Computed values

| crystal | system | method | remark | infrared intensity (per cell, field normal to the surface) [km/mol] |
|---|---|---|---|---|
| α-cristobalite SiO2(101) with 4.9 single silanols per nm² | band of the Hf-O stretch of OH bonded to Hf (the higher in wavenumber of 2 such; one mode per cell) at the reacting site after the step Hf-O-H* + SiCl4 → Hf-O-SiCl3* + HCl (earlier: HfCl4 binds at O-H and loses Cl as HCl, then H2O replaces the grafted group's Cl with OH, releasing HCl (three times)), 1.6 nm² cell | r2SCAN+rVV10 | not checked against measurements; the product may have lower forms | 33 |
| otherwise H-covered Si(110) | band of the antisymmetric stretch of H bonded to two Si (one mode per cell) at the reacting site after the step SiH2Cl* → SiH* + HCl(g) (at two bonded surface atoms (Ge-SiH2Cl and Ge-H)), 1.3 nm² cell | r2SCAN+rVV10 | not checked against measurements; this method's intensities are noisy on Si and Ge, and weak ones by twofold or more; the product may have lower forms | 64 |
| β-Si3N4(0001) with 6.0 NH2 and 6.0 NH per nm² | band of the twist of NH2 bonded to two Si (mixed with the Mo-N stretch of N bonded to Mo and Si; Si-N stretch of N bonded to Mo and Si; the lower in wavenumber of 2 such; one mode per cell) at the reacting site after the step N-MoF5* + N2H4 → N-MoF4(NHNH2)* + HF (earlier: MoF6 binds at N-H and loses F as HF; one surface proton had also moved), 1.5 nm² cell | r2SCAN+rVV10 | not checked against measurements; the product may have lower forms | 150 |
| hydroxylated monoclinic HfO<sub>2</sub>(-111) slab carrying 2.3 bridging and 2.3 terminal OH groups per square nanometer | band of the bend of OH bonded to two Hf (the highest in wavenumber of 4 such; one mode per cell) at the reacting site after the step O-H* + Hf(OMe)4 → O-Hf(OMe)3* + MeOH, 1.3 nm² cell | r2SCAN+rVV10 | not checked against measurements; the product may have lower forms | 1.4 |